First-principles data

When Hf2FeIr [P4/mmm] is calculated with r2SCAN, the Fermi-level DOS projected onto Hf 5d orbitals (per eV per Hf atom) is 0.34, the Fermi-level DOS projected onto Fe 3d orbitals (per eV per Fe atom) is 0.35 and the Fermi-level DOS projected onto Ir 5d orbitals (per eV per Ir atom) is 0.42. We ran r2SCAN on Nb5Mo4Mn [P4/mmm] and found that its Fermi-level DOS projected onto Nb 4d orbitals (per eV per Nb atom) is 0.48, its Fermi-level DOS projected onto Mo 4d orbitals (per eV per Mo atom) is 0.57 and its Fermi-level DOS projected onto Mn 3d orbitals (per eV per Mn atom) is 0.78. When CoGaGe2 [Cmcm] is calculated with r2SCAN, the Fermi-level DOS projected onto Co 3d orbitals (per eV per Co atom) is 0.67, the Fermi-level DOS projected onto Ga 4s orbitals (per eV per Ga atom) is 0.078, the Fermi-level DOS projected onto Ga 4p orbitals (per eV per Ga atom) is 0.12, the Fermi-level DOS projected onto Ge 4s orbitals (per eV per Ge atom) is 0.10 and the Fermi-level DOS projected onto Ge 4p orbitals (per eV per Ge atom) is 0.095. When Ba2MgIn2Bi4 [C2/m] is calculated with r²SCAN+rVV10, the Fermi-level DOS projected onto Ba 5d orbitals (per eV per Ba atom) is 0.18, the Fermi-level DOS projected onto In 5s orbitals (per eV per In atom) is 0.14, the Fermi-level DOS projected onto In 5p orbitals (per eV per In atom) is 0.20, the Fermi-level DOS projected onto Bi 6s orbitals (per eV per Bi atom) is 0.022 and the Fermi-level DOS projected onto Bi 6p orbitals (per eV per Bi atom) is 0.20. We ran r2SCAN on Ca4Pd4As3 [C2/c] and found that its Fermi-level DOS projected onto Ca 3d orbitals (per eV per Ca atom) is 0.15, its Fermi-level DOS projected onto Pd 4d orbitals (per eV per Pd atom) is 0.26, its Fermi-level DOS projected onto As 4s orbitals (per eV per As atom) is 0.023 and its Fermi-level DOS projected onto As 4p orbitals (per eV per As atom) is 0.41. When ZnP [P-1] is calculated with r2SCAN, the Fermi-level DOS projected onto Zn 3d orbitals (per eV per Zn atom) is 0.001 and the Fermi-level DOS projected onto P 3p orbitals (per eV per P atom) is 0.017. When CaIr [P63/mmc] is calculated with r2SCAN, the Fermi-level DOS projected onto Ca 3d orbitals (per eV per Ca atom) is 0.093 and the Fermi-level DOS projected onto Ir 5d orbitals (per eV per Ir atom) is 0.29. When Ca3Zn2Ga2 [Pbcm] is calculated with r2SCAN, the Fermi-level DOS projected onto Ca 3d orbitals (per eV per Ca atom) is 0.33, the Fermi-level DOS projected onto Zn 3d orbitals (per eV per Zn atom) is 0.007, the Fermi-level DOS projected onto Ga 4s orbitals (per eV per Ga atom) is 0.018 and the Fermi-level DOS projected onto Ga 4p orbitals (per eV per Ga atom) is 0.42.